Computed values

Task: estimate the hybrid DFT (HSE06) result for a two-dimensional (2D) nanosheet of GaSb (gallium antimonide) (remark: doubtful: this k-mesh is coarse for a metal).
Answer: E_vac − EF 5.30 eV

Q: What does DFT (PBE) give for a two-dimensional (2D) nanosheet of WSSe (remark: doubtful)?
A: The E_vac − EF is 4.32 eV.

Q: What does SCAN give for a sheet of In2Te3 (+1% biaxial strain in its plane)?
A: The E_vac − EF is 5.58 eV.

Q: What does DFT (r2SCAN) give for a two-dimensional (2D) nanosheet of ZrSnSSe3 (remark: doubtful)?
A: The E_vac − EF is 6.08 eV.

Task: estimate the DFT (PBEsol) result for a two-dimensional (2D) nanosheet of ZrMoSe2Te2 (remark: doubtful).
Answer: E_vac − EF 4.61 eV

Q: What does DFT (PBE) give for a two-dimensional (2D) nanosheet of LaZrBr2 (remark: doubtful)?
A: The E_vac − EF is 4.21 eV.

Task: estimate the WC result for a two-dimensional (2D) nanosheet of MnCuSSe (remark: not the ground state; doubtful).
Answer: E_vac − EF 4.99 eV

Q: What does DFT (PBE) give for a two-dimensional (2D) nanosheet of SnSTe (remark: doubtful)?
A: The E_vac − EF is 4.84 eV.

Task: estimate the hybrid DFT (HSE06) result for a two-dimensional (2D) nanosheet of CdSiS3 (remark: doubtful: this k-mesh is coarse for a metal).
Answer: E_vac − EF 4.83 eV

Q: What does DFT (PBEsol) give for a two-dimensional (2D) nanosheet of FeOCl (ferric oxychloride) (remark: not the ground state)?
A: The E_vac − EF is 6.30 eV.

Task: estimate the DFT-LDA result for a sheet of HfNbSeSTe2 (+4.8% uniaxial strain in its plane, at right angles to a shortest lattice vector, other dimensions held).
Answer: E_vac − EF 5.07 eV

Q: What does PW91 give for a two-dimensional (2D) nanosheet of NbMoS4 (+3% in-plane uniaxial strain perpendicular to the shortest lattice vector)?
A: The E_vac − EF is 6.11 eV.